DFT results

the reaction AlF* + H* → Al* + HF* on Al/Rh-terminated RhAl(110) by optB88-vdW//rev-vdW-DF2 (remark: the same calculation in rev-vdW-DF2 missed its lab check; no saddle was found on the path; the top lies below the separated reactants or products) -> forward barrier on the proposed reaction coordinate, measured from the reactants adsorbed apart from each other 2.47 eV
one-layer-thick 2D MoS2, one impact of a neutral 15 eV Ar atom, incident along the normal, aimed at a point 0.1 Å from the highest atom, which is S, on a line that passes 0.10 Å from S at the top and 1.73 Å from Mo 1.6 Å below the top, slab at 0 K, depths below the host's highest atom, negative above it by r²SCAN molecular dynamics (remark: one trajectory, not a mean) -> slab kinetic energy at 94.8 fs 3.43 eV, slab kinetic energy at 124.6 fs 5.43 eV, slab kinetic energy at 150 fs 7.18 eV, slab kinetic energy at 190.5 fs 6.20 eV, slab kinetic energy at 317.8 fs 5.30 eV
Σ57 (227)[1-10] symmetric tilt grain boundary in fcc Cu by DFT (PBEsol) (remark: not checked against measurements; a lower structure may exist) -> W_sep 3.28 J/m2
CuAu-I ordered InGaAs2 in P-4m2, Ge migration by the interstitial mechanism, an ordered alloy, path: the lowest for long-range travel within one plane, charge +2 by r2SCAN meta-GGA (remark: a rival form or path lies close; not checked against measurements) -> lowest principal value of the migration dipole tensor, P_saddle − ⟨P_ground⟩ with the ground state averaged over its orientations (positive when it dilates the lattice) -4.3 eV, middle eigenvalue of ΔP = P_saddle − ⟨P_ground state⟩, with ⟨ ⟩ the average over orientations (positive for lattice expansion) -1.3 eV, largest eigenvalue of ΔP_ij = P_ij(saddle) − ⟨P_ij(ground state)⟩ averaged over orientations (positive for lattice expansion) 9.2 eV
HfCl4 adsorbed on bare GaN(10-10), coverage 1.01 per nm², intact by RPA@PBEsol//r²SCAN+rVV10 (remark: not checked against measurements) -> adsorption energy, negative when adsorption is favourable -3.64 eV
dissociation of YCl2(SH) into YCl(SH) and Cl in the gas phase by B2GP-PLYP-D3(BJ)//ωB97X-D3(BJ) (remark: not checked against measurements) -> bond dissociation energy D_0 5.29 eV
rhodium silicide in P213, off-center substitutional Cl at the Rh site by LAK + defect scattering theory (remark: not checked against measurements; only the initial slope, as a whole at.% may add far less) -> Δρ_0/c in the dilute limit 589 μΩ cm per at.%
gaseous PtF3⁺, triplet, cation of: platinum trifluoride by ωB97X-D3(BJ) (remark: a ground state's spin is unsure) -> zero-point energy correction 0.178 eV